Relaxed structures from a DFT study of interstitial O near the interface of HfO2/SiO2 on Si(001) (model 2)

They can include metastable forms and reference structures, such as a clean host or a free molecule. Learned potentials proposed many of the starting structures, and made any amorphous part.

A periodic cell (H4Hf33O130Si122), relaxed in r2SCAN:
289
Lattice="10.8885 0 0 0 10.8885 0 -0.2638 -0.329 39.0348" pbc="T T T"
O 8.038 8.051 0.194
O 2.758 2.626 0.344
O 2.829 8.085 0.273
Si 7.544 1.693 0.605
Si 1.726 6.92 0.604
Si 9.142 9.205 0.579
Si 1.682 1.459 0.729
Si 9.105 3.516 0.732
Si 6.911 6.963 0.682
Si 3.814 3.77 0.837
Si 3.923 9.218 0.751
Si 5.575 2.557 1.798
Si 10.866 8.048 1.762
Si 8.106 5.299 1.892
Si 10.873 2.562 1.961
Si 2.757 10.764 2.046
Si 8.186 10.801 2.029
Si 2.675 5.346 2.107
Si 5.447 8.083 2.106
Si 9.533 6.677 3.211
Si 4.189 1.254 3.29
Si 6.777 3.952 3.295
Si 1.3 9.378 3.273
Si 9.603 1.186 3.388
Si 1.276 3.971 3.369
Si 4.095 6.67 3.415
Si 6.782 9.491 3.402
Si 2.746 2.604 4.634
Si 8.183 8.045 4.632
Si 8.169 2.59 4.651
Si 5.44 5.276 4.718
Si 10.817 5.34 4.691
Si 2.675 8.045 4.674
Si 0.025 10.71 4.733
Si 5.419 10.801 4.761
Si 1.399 1.225 6.02
Si 9.485 3.956 6.047
Si 1.327 6.679 6.037
Si 6.813 6.677 6.014
Si 6.812 1.264 6.063
Si 4.06 3.944 6.068
Si 4.031 9.402 6.052
Si 9.515 9.372 6.064
Si 0 2.581 7.361
Si 5.442 2.6 7.426
Si 2.685 5.32 7.4
Si 8.133 5.317 7.406
Si -0.02 8.015 7.421
Si 5.414 8.018 7.372
Si 2.697 10.757 7.427
Si 8.143 10.754 7.403
Si 9.515 1.234 8.741
Si 1.329 3.947 8.748
Si 6.77 9.372 8.742
Si 4.077 1.221 8.756
Si 6.785 3.976 8.794
Si 4.047 6.678 8.769
Si 9.495 6.659 8.769
Si 1.325 9.387 8.78
Si 2.711 2.591 10.085
Si 8.189 2.618 10.124
Si -0.054 5.284 10.117
Si 5.399 5.321 10.143
Si 8.124 8.014 10.117
Si 5.413 10.726 10.1
Si 10.808 10.718 10.112
Si 2.689 8.039 10.153
Si 1.312 1.214 11.37
Si 6.811 1.205 11.393
Si 4.055 3.929 11.487
Si 1.276 6.653 11.464
Si 6.772 6.673 11.505
Si 4.065 9.405 11.517
Si 9.444 9.365 11.515
Si 9.519 3.97 11.567
Si 2.625 -0.091 12.772
Si 0.059 2.538 12.815
Si 5.478 2.522 12.763
Si 2.641 5.296 12.797
Si 8.076 10.767 12.845
Si 8.084 5.32 12.928
Si 10.78 7.968 12.869
Si 5.457 8.06 12.885
Si 9.527 1.205 14.129
Si 4.003 1.281 14.1
Si 4.037 6.646 14.111
Si 1.293 9.387 14.107
Si 6.754 3.84 14.242
Si 1.399 3.875 14.234
Si 6.699 9.513 14.329
Si 9.374 6.714 14.365
Si 4.988 4.915 15.337
Si 3.409 3.142 15.441
Si 10.556 4.944 15.38
Si 2.831 8.187 15.382
Si 8.391 2.676 15.543
Si 10.678 10.557 15.459
Si 4.9 10.563 15.552
Si 8.304 8.483 15.703
O 9.442 3.872 15.913
O 3.903 9.309 15.909
O 9.556 9.488 16.033
H 0.44 0.303 16.638
O 0.467 5.353 16.714
O 2.098 7.494 16.659
H 5.297 5.26 16.754
O 8.028 1.903 16.932
O 5.053 0.417 17.003
O 3.784 2.727 17.013
O 7.565 8.325 17.175
Si 1.203 6.488 17.535
Si 4.634 1.694 17.927
O 0.025 7.35 18.221
Si 7.585 1.461 18.433
O 2.153 5.625 18.528
O 7.541 10.712 18.488
O 6.069 2.082 18.613
Si 7.571 9.102 18.61
O 3.929 7.4 19.091
O 3.571 1.474 19.157
O 8.893 8.622 19.415
O 4.134 9.937 19.416
O 8.627 2.02 19.537
O 6.329 8.533 19.514
Si 10.329 7.893 19.615
Si 3.085 6.163 19.718
Si 4.755 8.53 19.896
Si 3.599 0.308 20.248
O 4.166 5.12 20.269
O 0.551 8.779 20.315
O 10.431 3.776 20.578
O 9.927 6.584 20.555
Si 9.606 2.374 20.815
O 6.756 5.767 20.813
O 2.025 6.565 20.903
O 2.182 -0.128 20.951
O 10.676 1.115 21.005
Si 5.392 5.073 21.325
O 4.255 8.356 21.448
O 4.538 0.656 21.502
O 5.53 3.527 21.732
Hf 8.236 6.712 21.712
Hf 1.933 8.485 21.73
O 6.947 10.459 21.749
Hf 0.201 5.22 21.83
Si 0.975 0.534 21.928
O 8.71 2.421 22.175
O 9.101 8.656 22.246
Si 5.646 0.194 22.54
O 6.805 7.959 22.657
Si 7.699 9.354 22.688
O 0.664 10.022 22.743
O 9.149 5.45 22.832
O 5.028 5.737 22.82
O 1.613 1.599 22.91
O 0.554 7.343 22.916
O -0.09 3.71 23.081
O 1.983 4.979 23.097
O 6.015 1.463 23.49
O 2.896 8.16 23.54
Hf 4.892 7.686 23.622
Hf 5.322 3.473 23.67
O 5.34 9.964 23.715
Hf 9.04 3.277 23.939
Hf 1.523 3.176 24.148
Hf 10.413 8.855 24.082
O 8.078 10.06 24.096
O 7.111 3.918 24.337
O 3.583 2.753 24.361
Hf 1.925 6.518 24.445
O 8.889 7.739 24.897
Hf 6.613 0.311 25.243
O 10.659 2.344 25.169
O 3.781 6.487 25.188
O 8.164 1.796 25.294
O 0.625 5.142 25.333
O 6.116 7.41 25.269
O 0.562 7.702 25.463
O 0.11 10.216 25.609
O 5.137 4.232 25.93
O 9.052 4.457 25.863
Hf 9.909 6.334 25.999
O 5.683 1.819 26.159
O 1.917 3.261 26.186
Hf 9.739 0.787 26.336
Hf 3.752 2.53 26.448
Hf 7.109 3.411 26.441
Hf 7.473 8.492 26.386
O 5.686 9.919 26.485
O 8.162 10.423 26.575
Hf 5.15 6.153 26.717
Hf 0.098 3.767 26.993
O 2.782 0.794 27.121
O 8.905 7.478 27.369
O 3.086 8.757 27.405
Hf 1.335 9.88 27.404
O 9.529 2.412 27.548
O 6.847 5.066 27.563
O 10.63 5.645 27.811
O 6.272 7.675 27.827
O -0.114 0.285 28.093
O 3.753 6.029 28.151
Hf 4.613 9.942 28.238
O 3.644 3.293 28.31
O 7.07 2.526 28.353
O 0.762 8.244 28.527
O 0.91 2.91 28.657
O 4.518 0.927 29.066
Hf 2.531 1.668 29.159
Hf 9.916 7.222 29.168
Hf 2.749 7.563 29.19
O 6.397 10.148 29.263
O 2.323 10.374 29.274
Hf 10.099 1.979 29.528
Hf 7.243 4.431 29.513
O 9.238 3.873 29.604
O 4.511 8.402 29.638
Hf 6.38 1.225 29.727
O 8.604 8.671 29.711
Hf 6.604 7.735 29.844
Hf 4.014 4.595 29.876
O 5.7 5.818 29.959
O 8.169 6.232 29.952
O 8.437 0.897 30.309
O 5.628 3.198 30.275
O 2.61 5.869 30.43
O 1.012 1.217 30.521
O 2.862 2.971 30.835
O -0.201 6.364 30.819
O 2.044 8.222 31.062
Hf 1.638 10.187 31.233
O 10.609 9.728 31.275
Hf 8.73 10.02 31.262
O 10.268 2.728 31.543
Hf 9.681 4.713 31.532
O 7.654 3.96 31.618
O 7.016 8.822 31.643
O 3.56 10.597 31.744
O 5.702 1.192 32.035
Hf 1.286 2.663 32.076
Hf 1.506 6.544 32.145
O 4.699 4.71 32.234
Hf 6.041 3.221 32.366
O 0.817 4.595 32.372
O 5.364 7.319 32.631
Si 4.618 0.187 32.821
O 1.39 0.664 32.983
Si 6.295 8.56 33.081
Si 4.6 6.017 33.237
O 9.052 5.424 33.271
O 8.638 10.329 33.267
O 3.057 6.341 33.403
O 0.467 7.481 33.537
O 5.421 9.857 33.51
O 3.766 0.948 34.048
O 7.402 8.29 34.237
Si 2.168 1.056 34.347
O 1.723 2.697 34.32
O 6.249 3.206 34.316
O 5.497 5.698 34.541
Si 8.499 9.472 34.624
Si 9.254 5.131 34.824
O 10.262 3.832 34.975
Si -0.004 7.605 35.058
O 9.935 8.918 35.173
Si 6.315 4.497 35.271
Si 0.874 3.59 35.492
O 7.857 4.849 35.586
O 9.972 6.362 35.573
O 1.552 0.412 35.691
O 1.68 4.93 35.771
O 7.883 10.275 35.904
O 1.315 7.555 36.047
O 9.895 0.784 36.712
O 5.517 4.312 36.651
Si 1.955 6.221 36.728
O 0.857 2.629 36.785
Si 0.587 1.03 36.885
O 3.577 6.276 36.908
Si 8.603 -0.066 37.239
Si 4.696 5.317 37.607
O 7.506 0.813 38.075
O 1.199 5.945 38.152
O 9.2 9.651 38.207
O 1.027 0.455 38.318
H 9.23 3.511 38.365
O 5.78 6.216 38.399
O 3.911 4.304 38.56
H 4.287 9.477 38.574

A periodic cell (H8Hf66O261Si244, charge -2), relaxed in HSE06:
579
Lattice="10.8885 10.8885 0 -10.8885 10.8885 0 -0.2638 -0.329 39.0348" pbc="T T T"
O -2.94 7.964 0.236
O 7.952 7.972 0.224
O 2.735 8.076 0.3
O 2.735 18.96 0.278
O 2.671 13.443 0.384
O -8.215 13.461 0.381
Si 1.65 6.894 0.603
Si -1.87 9.153 0.591
Si 9.022 9.164 0.562
Si 7.355 12.493 0.64
Si 1.652 17.778 0.585
Si -1.924 3.426 0.732
Si -4.063 6.865 0.691
Si 6.829 6.873 0.677
Si -7.045 9.185 0.747
Si -9.314 12.312 0.73
Si -3.524 12.5 0.663
Si -1.912 14.314 0.745
Si 3.843 9.19 0.763
Si 1.578 12.3 0.778
Si -7.142 14.6 0.824
Si 3.758 14.583 0.794
Si -0.111 18.901 1.738
Si -0.112 8.009 1.76
Si -2.868 5.225 1.921
Si -5.42 13.399 1.868
Si 5.47 13.392 1.865
Si -2.866 16.12 1.913
Si -0.119 2.527 1.962
Si -8.222 10.724 2.04
Si 8.095 10.747 2.049
Si -0.116 13.416 1.987
Si 2.609 5.309 2.083
Si -5.528 8.027 2.094
Si 5.366 8.024 2.094
Si -2.796 10.746 2.067
Si 2.676 10.718 2.077
Si 2.624 16.193 2.055
Si -1.429 6.622 3.208
Si -1.425 17.517 3.196
Si 1.199 3.937 3.348
Si 1.213 9.33 3.279
Si -6.797 12.082 3.312
Si 4.102 12.084 3.326
Si -4.194 14.8 3.327
Si 1.216 14.833 3.345
Si 6.69 14.794 3.328
Si 1.214 20.223 3.258
Si 4.018 6.624 3.412
Si -4.197 9.425 3.411
Si 6.7 9.426 3.403
Si -1.37 12.028 3.405
Si 9.519 12.029 3.389
Si 4.015 17.508 3.404
Si -2.777 7.991 4.633
Si -8.226 13.456 4.632
Si 2.669 13.459 4.636
Si -2.772 18.881 4.628
Si -0.132 5.303 4.688
Si 2.601 8.004 4.673
Si -0.047 10.669 4.741
Si -2.794 13.438 4.667
Si 8.096 13.434 4.663
Si -5.525 16.134 4.731
Si 5.361 16.133 4.729
Si -0.125 16.198 4.678
Si 2.597 18.894 4.66
Si -0.047 21.558 4.726
Si -5.547 10.748 4.768
Si 5.353 10.745 4.772
Si -1.465 3.919 6.041
Si -4.144 6.635 6.017
Si 1.261 6.639 6.037
Si -6.933 9.355 6.05
Si -9.562 12.073 6.014
Si 1.33 12.076 6.018
Si -1.459 14.813 6.036
Si -4.14 17.527 6.016
Si 1.261 17.533 6.033
Si -1.443 9.329 6.059
Si 3.961 9.357 6.054
Si -4.151 12.106 6.064
Si 6.745 12.105 6.067
Si -6.903 14.794 6.065
Si 3.988 14.796 6.069
Si -1.44 20.22 6.053
Si -0.06 2.547 7.359
Si -2.812 5.282 7.403
Si 2.625 5.287 7.401
Si -5.536 7.984 7.371
Si -0.08 7.982 7.418
Si 5.356 7.985 7.373
Si -8.255 10.724 7.422
Si -2.806 10.717 7.399
Si 2.637 10.726 7.424
Si 8.087 10.716 7.401
Si -0.058 13.44 7.358
Si -5.511 13.456 7.421
Si 5.381 13.456 7.421
Si -2.808 16.173 7.401
Si 2.624 16.179 7.399
Si -0.08 18.873 7.417
Si 1.273 3.914 8.743
Si -4.175 9.338 8.735
Si 6.716 9.339 8.738
Si -6.87 12.077 8.748
Si -1.428 12.092 8.729
Si 9.461 12.09 8.733
Si 1.274 14.806 8.743
Si -1.449 6.627 8.762
Si 3.995 6.644 8.764
Si 1.27 9.355 8.771
Si 4.022 12.079 8.75
Si -4.155 14.83 8.782
Si 6.732 14.828 8.786
Si -1.449 17.519 8.764
Si 3.994 17.532 8.764
Si 1.269 20.243 8.773
Si -0.103 5.259 10.108
Si -2.813 7.987 10.112
Si 2.641 8.012 10.144
Si -5.522 10.702 10.088
Si -0.128 10.695 10.101
Si 5.368 10.702 10.091
Si -8.225 13.456 10.08
Si -2.744 13.48 10.114
Si 2.667 13.457 10.079
Si 8.143 13.478 10.118
Si -0.1 16.15 10.108
Si -5.531 16.182 10.134
Si 5.355 16.182 10.136
Si -2.814 18.877 10.117
Si 2.642 18.9 10.144
Si -0.129 21.582 10.103
Si -9.623 12.079 11.355
Si -4.122 12.069 11.374
Si 1.269 12.08 11.354
Si 6.767 12.067 11.38
Si -4.158 6.645 11.495
Si 1.231 6.63 11.45
Si -1.489 9.347 11.501
Si -6.865 9.379 11.5
Si 4.022 9.38 11.501
Si -6.871 14.796 11.478
Si 4.018 14.794 11.481
Si -4.161 17.534 11.5
Si 1.235 17.517 11.453
Si -1.489 20.235 11.507
Si -1.413 3.946 11.556
Si -1.41 14.836 11.553
Si -8.299 10.781 12.748
Si -5.436 13.394 12.75
Si 0.024 2.519 12.802
Si 2.605 5.281 12.782
Si -2.854 10.755 12.83
Si 2.588 10.781 12.752
Si 8.034 10.752 12.838
Si 0.03 13.411 12.8
Si 5.451 13.391 12.757
Si 2.609 16.168 12.786
Si -2.837 5.303 12.921
Si -5.465 8.041 12.867
Si -0.146 7.952 12.851
Si 5.414 8.04 12.872
Si -2.831 16.194 12.919
Si -0.14 18.84 12.852
Si -1.396 1.194 14.11
Si 3.991 6.637 14.1
Si 1.262 9.37 14.079
Si -6.915 12.149 14.066
Si -1.393 12.083 14.1
Si 3.975 12.142 14.076
Si 4.007 17.521 14.093
Si 1.27 20.258 14.079
Si 1.379 3.85 14.212
Si -4.151 14.711 14.224
Si 1.387 14.735 14.22
Si 6.736 14.707 14.232
Si -1.543 6.702 14.349
Si -4.223 9.494 14.306
Si 6.665 9.485 14.31
Si -1.531 17.586 14.349
Si -5.924 15.793 15.296
Si 4.963 15.786 15.307
Si -0.338 4.942 15.362
Si -8.077 8.183 15.366
Si 2.789 8.182 15.382
Si -0.236 10.549 15.421
Si -7.491 14.012 15.401
Si 3.399 14 15.42
Si -0.328 15.828 15.371
Si -0.229 21.436 15.421
Si -2.501 2.673 15.548
Si 4.878 10.545 15.531
Si -6.009 10.561 15.526
Si -2.497 13.564 15.532
Si -2.609 8.477 15.688
Si 8.29 8.47 15.682
O -1.456 3.877 15.886
O -7.01 9.314 15.879
O 3.868 9.305 15.882
O -1.454 14.766 15.883
O -1.351 9.476 15.982
O -1.346 20.363 15.977
H -10.467 11.182 16.599
H 0.416 11.186 16.596
O 2.081 18.375 16.631
H 5.272 5.25 16.711
O 0.478 5.359 16.677
O 2.04 7.521 16.658
H 5.271 16.137 16.721
O 0.481 16.236 16.696
O -2.82 12.79 16.919
O 8.061 12.803 16.944
O -5.826 11.328 16.953
O 5.061 11.3 16.966
O -7.086 13.617 16.962
O 3.794 13.592 16.983
O -3.333 8.347 17.159
O 7.574 8.334 17.156
Si 1.185 6.482 17.544
Si 1.204 17.373 17.533
Si -6.228 12.602 17.893
Si 4.65 12.568 17.907
O 0.022 18.231 18.201
O -0.007 7.291 18.253
Si -3.263 12.364 18.428
Si 7.615 12.355 18.447
O 2.173 5.625 18.499
O -3.316 10.729 18.476
O 7.575 10.717 18.477
O 2.166 16.534 18.528
Si -3.32 9.117 18.604
Si 7.589 9.105 18.599
O -4.784 12.983 18.559
O 6.087 12.956 18.584
O 3.928 7.405 19.04
O -7.003 7.468 19.05
O -7.278 12.438 19.135
O 3.598 12.361 19.141
O -6.756 10.026 19.292
O -2.002 8.62 19.394
O 4.148 9.943 19.36
O -1.973 19.511 19.387
O 6.328 8.534 19.463
O -4.598 8.574 19.465
O -2.221 12.938 19.52
O -2.25 2.033 19.558
Si -0.581 7.876 19.642
Si -0.531 18.791 19.607
Si 3.098 6.173 19.697
Si 3.104 17.095 19.711
Si -6.179 8.619 19.823
Si 4.753 8.532 19.85
Si -7.256 11.248 20.206
Si 3.619 11.183 20.224
O 4.237 16.097 20.228
O 4.195 5.155 20.254
O 0.553 8.759 20.3
O 0.596 19.672 20.272
O -0.922 17.486 20.547
O -0.453 3.839 20.554
O -0.991 6.588 20.597
O -0.39 14.694 20.552
Si -1.257 2.439 20.83
Si -1.221 13.301 20.798
O -4.099 16.656 20.787
O -4.081 5.7 20.935
O 2.027 6.56 20.87
O -8.673 10.835 20.908
O 2.202 10.757 20.916
O 2.052 17.472 20.907
O -0.169 1.196 21.015
O -0.17 12.026 20.974
Si -5.469 15.984 21.316
O 4.251 8.366 21.39
O -6.711 8.534 21.36
O -6.268 11.549 21.43
Si 5.347 16.076 21.42
O 4.575 11.507 21.471
Hf 1.939 8.485 21.733
O 6.96 10.368 21.683
O -3.861 10.459 21.681
O -5.328 14.439 21.705
Hf -2.613 17.568 21.705
Hf 1.98 19.426 21.721
Hf 0.258 5.247 21.847
Hf -2.632 6.682 21.823
Hf 0.272 16.134 21.833
Si 1.006 11.43 21.906
Si -9.869 11.472 21.914
O 5.337 14.551 21.917
O -2.143 2.499 22.189
O -1.736 8.62 22.24
O -2.104 13.364 22.155
O -1.765 19.515 22.218
Si 5.674 10.981 22.492
Si -5.147 11.11 22.467
O -5.94 6.081 22.722
O 6.854 7.908 22.669
O -4.029 8.013 22.683
Si 7.72 9.311 22.662
Si -3.107 9.386 22.654
O -10.204 10.045 22.662
O 0.691 10.029 22.714
O 5.079 5.756 22.806
O -1.65 16.334 22.805
O -1.628 5.448 22.919
O 0.595 7.352 22.926
O -9.206 12.478 22.936
O 1.662 12.494 22.868
O 0.018 3.67 23.022
O 0.016 14.602 23.049
O 0.596 18.267 22.958
O 2.031 5.02 23.104
O 2.044 15.914 23.144
O 6.136 12.252 23.401
O -4.743 12.376 23.393
O 2.94 8.154 23.509
O -7.972 8.259 23.534
Hf 4.937 7.68 23.661
Hf -5.952 7.825 23.688
O 5.361 9.892 23.663
O -5.454 10.025 23.664
Hf -5.442 14.353 23.653
Hf 5.402 14.135 23.797
Hf -1.745 3.387 23.944
Hf -1.747 14.217 23.925
O 8.123 10.071 24.027
O -2.652 10.151 23.999
Hf -0.463 19.79 24.039
Hf 1.631 3.206 24.136
Hf -0.464 8.888 24.121
Hf 1.628 14.072 24.125
O -3.707 3.984 24.263
O -7.204 13.694 24.309
O -3.659 14.87 24.279
O 3.615 13.491 24.383
Hf 1.967 6.548 24.465
Hf 1.974 17.484 24.458
O -1.925 18.668 24.94
O -1.952 7.797 25.014
O -0.128 2.445 25.205
O 3.834 6.549 25.2
Hf -4.132 11.26 25.185
Hf 6.774 11.275 25.218
O -2.569 12.736 25.238
O -0.063 13.314 25.195
O 3.808 17.51 25.204
O 0.671 5.161 25.342
O -4.723 7.5 25.326
O 6.175 7.466 25.311
O 8.27 12.772 25.285
O 0.642 16.191 25.356
O 0.11 21.193 25.422
O 0.609 7.725 25.475
O 0.188 10.247 25.572
O 0.665 18.767 25.577
O -1.763 15.418 25.84
O -1.803 4.518 25.91
O -5.648 15.22 25.881
O 5.159 15.205 25.854
O -5.04 12.845 25.985
O 5.759 12.849 25.959
Hf -0.894 6.377 26.114
O 2.089 14.39 26.134
Hf -0.925 17.284 26.096
O 2.069 3.286 26.154
Hf -1.04 0.879 26.299
Hf -1.035 11.719 26.321
Hf -3.741 3.63 26.379
Hf 7.538 8.555 26.416
O -5.125 10.031 26.43
O 5.833 10.012 26.445
Hf -6.944 13.558 26.422
Hf -3.654 14.442 26.421
Hf -3.41 8.539 26.527
O -2.632 10.458 26.511
O 8.282 10.484 26.502
Hf 3.789 13.433 26.499
Hf -5.762 6.243 26.749
Hf 5.208 6.218 26.773
Hf 0.267 3.746 27.042
Hf 0.227 14.695 26.99
O 2.727 11.798 27.112
Hf -9.642 9.497 27.19
O -7.524 11.752 27.201
O -7.774 8.726 27.286
O 3.211 8.811 27.439
Hf 1.438 9.911 27.436
O -1.913 18.5 27.448
O -4.054 5.249 27.503
O -1.929 7.517 27.503
O -1.225 13.355 27.512
O -3.99 16.073 27.537
O -1.141 2.386 27.677
O -0.096 5.625 27.85
O 0.055 0.097 27.895
O -4.715 7.755 27.874
O 6.261 7.838 27.871
O -0.272 16.504 27.859
O 0.002 11.199 28.032
Hf -6.351 10.05 28.126
O 3.802 6.092 28.178
O 3.781 16.959 28.234
Hf 4.851 9.821 28.252
O -3.72 13.547 28.266
O 7.177 13.699 28.25
O -7.017 14.236 28.323
O 3.758 14.189 28.359
O 0.76 18.947 28.436
O 1.137 2.71 28.533
O 0.832 8.229 28.532
O 1.06 13.768 28.588
O 4.647 11.735 28.908
O -4.42 10.038 29.087
Hf 2.811 7.602 29.25
O -8.576 10.197 29.166
Hf 2.654 12.529 29.192
Hf -8.034 12.605 29.156
Hf 2.708 18.489 29.223
Hf -0.887 7.225 29.29
O 6.597 10.109 29.294
O 2.33 10.372 29.303
Hf -1.005 18.048 29.305
O -6.251 11.665 29.406
Hf -0.403 1.43 29.465
Hf -3.705 4.515 29.505
Hf 6.56 12.188 29.542
Hf -0.662 12.868 29.489
Hf -4.271 12.077 29.619
Hf -3.592 15.288 29.575
O -1.993 5.477 29.721
O 4.582 8.413 29.729
O -6.505 8.563 29.679
O 8.58 11.795 29.652
O -1.585 14.724 29.656
O -2.175 11.567 29.791
O -2.733 17.15 29.837
Hf 6.661 7.757 29.939
Hf -4.545 8.044 29.928
Hf 4.133 4.635 29.983
O 5.771 5.849 29.974
O -5.013 5.952 29.981
Hf 4.044 15.47 29.991
O -2.16 19.543 30
O -2.451 8.311 30.054
O -5.179 14.019 30.252
O 5.647 14.048 30.253
O 2.683 5.92 30.472
O -9.44 12.125 30.519
O 1.106 12.126 30.523
O 2.683 16.83 30.494
O 2.926 3.127 30.813
O 10.444 10.571 30.824
O 2.864 13.92 30.827
O -0.251 17.073 30.894
O -0.388 2.894 31.017
O -0.123 6.467 30.981
O 1.661 19.054 30.978
O 2.066 8.234 31.106
O -0.402 9.727 31.116
Hf -9.338 10.164 31.149
Hf 1.524 10.162 31.239
Hf 8.443 10.336 31.17
O -3.037 3.82 31.342
Hf -2.288 10.149 31.283
Hf -1.169 4.75 31.53
O -3.914 12.033 31.544
O 6.901 11.98 31.501
O -0.566 13.499 31.589
O -3.223 14.91 31.593
O 6.892 8.944 31.665
O -4.129 9.169 31.69
Hf -1.237 15.422 31.652
O 3.35 10.683 31.929
Hf 1.389 2.721 32.014
O -7.627 10.287 32.101
Hf 1.345 13.473 32.144
O 4.881 15.571 32.133
Hf 1.6 6.54 32.211
O -6.046 15.518 32.183
Hf 1.474 17.331 32.173
Hf -4.809 13.716 32.345
Hf 6.155 13.762 32.318
O 0.816 4.591 32.465
O 0.864 15.38 32.486
O 5.389 7.299 32.638
O -5.495 7.368 32.551
O -9.796 11.646 32.924
O -6.296 12.429 32.874
O 1.078 11.476 33.013
Si -6.203 5.984 33.11
Si 6.183 8.633 33.094
Si -4.739 8.702 33.124
O 4.752 12.549 33.05
Si 4.713 5.909 33.186
O 8.783 10.298 33.191
Si 4.203 11.057 33.23
O -1.863 5.391 33.257
O -2.135 10.358 33.283
Si -6.781 10.965 33.287
O 3.13 17.167 33.284
O 3.161 6.205 33.403
O -1.805 16.233 33.38
O 0.624 7.613 33.581
O 5.266 9.875 33.569
O 0.485 18.333 33.568
O -5.664 9.866 33.748
O -3.538 8.395 34.182
O 7.335 8.406 34.22
O 6.642 14.266 34.163
O -4.392 14.077 34.258
O 1.575 2.614 34.422
Si -9.258 11.807 34.434
O -5.374 5.745 34.473
O 5.581 5.65 34.519
O 3.181 11.128 34.545
Si 1.685 11.679 34.49
O 1.581 13.385 34.453
Si -2.388 9.5 34.611
Si 8.519 9.497 34.56
O -7.794 11.183 34.585
Si -1.646 5.169 34.822
Si -1.641 15.971 34.93
O -0.725 3.822 35.024
Si 0.049 7.648 35.063
O -0.685 14.642 35.114
Si -0.013 18.446 35.078
Si -4.488 4.587 35.17
O -1 8.881 35.207
Si -4.508 15.329 35.23
O -1.004 19.729 35.178
Si 0.775 3.567 35.539
O -0.819 6.359 35.501
O -10.185 11.297 35.65
Si 0.817 14.37 35.585
O -0.877 17.196 35.644
O -3.026 5.085 35.653
O 0.829 11.169 35.748
O -3.028 15.762 35.725
O 1.617 4.892 35.795
O 7.926 10.378 35.821
O 1.665 15.699 35.809
O -3.023 10.318 35.884
O 1.328 7.551 36.109
O 1.325 18.37 36.054
O 5.53 15.162 36.503
O -5.404 15.104 36.567
Si 1.92 6.176 36.742
Si 1.926 17.019 36.727
O 0.693 2.674 36.89
O 0.764 13.468 36.927
Si 0.208 1.134 37.011
O 3.537 6.174 36.95
O 3.541 17.043 36.953
O -1.349 11.902 37.112
Si 0.252 11.937 37.054
O -1.387 1.076 37.158
Si -2.54 10.821 37.323
Si 8.342 10.842 37.296
Si 4.693 16.055 37.542
Si 4.678 5.183 37.557
O 7.108 11.527 38.134
O 1.146 5.908 38.167
O -1.896 9.616 38.223
O 8.982 9.624 38.187
O -3.751 11.541 38.158
O 1.151 16.777 38.154
O -10.032 11.351 38.329
H -1.812 3.506 38.391
O -5.151 6.048 38.416
O 5.745 6.073 38.397
O 0.837 11.289 38.409
H -1.792 14.36 38.396
O 3.931 4.146 38.526
O 3.969 14.96 38.467
H -6.673 9.449 38.579
H 4.203 9.462 38.592
